SevenNet-l3i5+D3(BJ) (machine-learned potential) predicts that Cs2AgAuCl2F4 (No. 69) (remark: doubtful: the cell and its end members may not have kept one structure) has an energy of mixing from Cs2AgAuF6 and Cs2AgAuCl6 in the I4/mmm structure of 32.07 meV/atom.
HSEsol gives Cs2AgAuCl4F2 (Fmmm) (remark: doubtful: it includes the strain energy of another functional's geometry) an energy of mixing from Cs2AgAuF6 and Cs2AgAuCl6 in the I4/mmm structure of 15.41 meV/atom.